Task: estimate the r²SCAN+rVV10 with HSE06 band edges result for interstitial P in trigonal Te in P3121 (with the pure elements as reservoirs) (remark: an unsure finite-size correction; a lower state may be missing; not checked against measurements).
Answer: defect formation energy with E_F halfway between the VBM and CBM 2.10 eV and ground-state defect charge for E_F − E_V = E_g/2 1 e

Q: What does r²SCAN+rVV10 give for the band of the torsion of OH bonded to Si (mixed with the bend of OH bonded to Si; the higher in wavenumber of 2 such; one mode per cell) at the reacting site after the step O-SiHCl2* + H2O → O-SiHCl(OH)* + HCl (earlier: SiHCl3 binds at O-H and loses Cl as HCl) on SiO2 (amorphous, surface OH: 4.1 nm⁻²) (supercell cross-section 1.5 nm²) (remark: such values missed their lab check in r2SCAN+rVV10; one small patch, and a learned potential made the glass; the product may have lower forms)?
A: The harmonic frequency is 810 1/cm.

Q: What does CCSD(T)//ωB97X-D3(BJ) give for dissociative ionization of gaseous Si(SiH3)F to SiF⁺ + SiH3 + 2e⁻ by electron impact (remark: not checked against measurements)?
A: The 0 K thermochemical limit for the reaction is 9.75 eV.

Q: What does B2GP-PLYP-D3(BJ)//ωB97X-D3(BJ) give for gaseous Bi(NMe2) (name: (dimethylamido)bismuth) (remark: not checked against measurements; a ground state's spin is unsure)?
A: The first vertical ionization energy is 7.07 eV, the vertical electron affinity (VEA) is 0.85 eV and the adiabatic electron affinity is 1.02 eV.

Q: What does r²SCAN+rVV10 give for a freestanding rutile-type TiO2 (P42/mnm) nanosheet with (001) faces and a thickness of 10 cation layers (2 by 2 cell, top and bottom faces each with 4 × (O removed, NH put in its place) per 84 Å² cell) (remark: not checked against measurements)?
A: The average bond length of 3-fold coordinated surface N is 1.94 angstrom, the average Bader charge of 3-fold coordinated surface N is -1.42 e, the average M–NH2 bond length for surface NH2 coordinated to 1 cation is 1.89 angstrom, the mean net Bader charge of NH2 attached to 1 cation at the surface is -0.48 e, the average bond length of 2-fold coordinated surface O is 1.83 angstrom and the average Bader charge of 2-fold coordinated surface O is -1.10 e.

Task: estimate the r²SCAN+rVV10 result for wurtzite GaN with Y on 16.7% of the cation sites (stress-free, one quasi-random Ga40Y8N48 cell, single domain) (remark: not checked against measurements).
Answer: elastic constant C11 288 GPa, elastic constant C12 135 GPa, elastic constant C13 115 GPa, elastic constant C33 283 GPa and elastic constant C44 76 GPa

Q: What does rev-vdW-DF2 give for a bilayer of α-In2Se3 (fourfold side up) on α-In2Se3 (fourfold side down) in AbBcA AcBbA stacking (ε_biaxial = -1%, registry given bottom first, anions in caps) (remark: not checked against measurements; a layer's own planes slip at some shifts, so it may keep its form only by symmetry; sensitive to the choice of valence shells)?
A: The total energy minus that of the AbBcA BaCcB-stacked structure is 103.52 meV per unit cell and the interlayer separation measured between the facing planes of atoms is 3.784 angstrom.

Q: What does HSE06+rVV10 on r²SCAN+rVV10 geometries give for one Ni atom on defect-free freestanding single-layer 1H-MoS2 (remark: not checked against measurements)?
A: The cross-layer diffusion barrier starting at the landing site is 3.45 eV.